| formula | space group | system | method | remark | result |
|---|---|---|---|---|---|
| In3GaSe2S2 | Pm | - | PBEsol | - | volume per atom 23.6 Å3/atom |
| NbMoW6 | Pmmm | (1,1) superlattice | PBEsol | - | N(E) within ~0.4 eV of E_F 0.462 states/eV per atom; Voigt–Reuss–Hill shear modulus 138.4 GPa; E_Hill 359.6 GPa; Voigt-Reuss-Hill Poisson ratio ν_VRH 0.299; longitudinal acoustic velocity (polycrystalline average) 5.338 km/s; polycrystalline transverse sound velocity 2.859 km/s |
| ordered ScCu2Al1.5Ga1.5 | P6/mmm | (2,2) superlattice | r2SCAN | - | volume per atom 15.5 Å3/atom |
| MoNi3Cu4 | P-4m2 | - | r2SCAN+rVV10 | doubtful: it includes the strain energy of another functional's geometry | formation energy 0.17 eV per atom |
| Th2CuAgAsPO2 | Pmm2 | 1 + 1 superlattice | OFR2 | - | optical reflectance for 589 nm light 45.80 %; n(589 nm) 4.634; Im(ñ) at 589 nm 1.567; n(193 nm) 2.141; Im(ñ) at 193 nm 1.802 |
| ScTiGa | P4/nmm | - | AM05 | doubtful: the run may have ended in a false, metastable or unconverged electronic or spin state | net magnetization 0.00 Bohr magnetons per atom |
| Nb3Te | Pm-3n | - | HSE06 | - | volume per atom 17.9 Å3/atom |
| Ta2AsP | Cm | - | PBEsol | - | formation energy -0.81 eV per atom |